Calculated properties

The (0001) surface of La6FeGe2S14 (P3) (ending in half a plane of S over La3S3 and, on the other side, ending in half a plane of S over S) was studied in r2SCAN, where its mean specific surface energy equals 0.69 J/m^2 and its average isotropic surface stress (positive = tensile) equals 1.4 N/m.
Within r2SCAN, the (10-10) surface of YZn5 (P6/mmm) (ending in Zn over 2 Zn) is found to have a vacuum work function of 4.28 eV.
Within r2SCAN+U, a CrO8P2SrZn(01-1) slab (#2) (terminated by 2 O, with O and Cr beneath) is found to have an empty surface state depth below EC of 0.12 eV and a mean in-plane tensile surface stress of 2.2 N/m.
A self-trapped hole polaron in CsKS3Zr (#15) was studied in r2SCAN+rVV10, where its trapping energy equals 0.39 eV, its trap level above the valence band edge equals 1.24 eV, its strain energy of the distorted lattice equals 0.85 eV and its activation energy for hopping equals 0.20 eV.
Within HSE06, migration of the Ga interstitial in zirconium(IV) oxide (#14) (monoclinic, +3 charge state) is found to have a migration energy barrier Em parallel to the (1 0 0) plane of 2.28 eV.
Within r2SCAN, an IrNi(001) slab (#12) (Ni-terminated, with Ir beneath) is found to have a mean in-plane tensile surface stress of 1.0 N/m.
Within r2SCAN, Ga and Gd on each other's sites in Gd3Ga5O12 (Ia-3d) (charge: 0) is found to have a formation energy of a close antisite pair of 2.94 eV.
Within r2SCAN with HSE06 band edges, Cu in an interstitial position in cerussite (lead(II) carbonate) (under the most favorable growth conditions for the defect) is found to have a defect formation energy ΔHD,q (q = +3, EF = EV) of -2.78 eV, a defect formation energy ΔHD,q (q = +2, EF = EV) of -2.53 eV, a defect formation energy ΔHD,q (q = +1, EF = EV) of -1.06 eV, a defect formation energy ΔHD,q (q = 0, EF = EV) of 3.17 eV and a defect formation energy ΔHD,q (q = -1, EF = EV) of 6.77 eV.